- KNbS3 [Amm2], -1.2% uniaxial strain along [001]: DFT (LDA) energy relative to the unstrained structure 0.587 meV/atom, uniaxial tensile stress (negative in compression) -0.607 GPa
- C4H12I4N2 [P-1], at 4 GPa: DFT-PBEsol (remark: without LO-TO splitting) highest phonon wavenumber at q = 0 (without LO–TO splitting) 3060 1/cm